First-principles data

| Crystal | Symmetry | Functional | Computed bandgap [eV] |
|---|---|---|---|
| CdRhF6 | P-31c | HSE | 2.17 |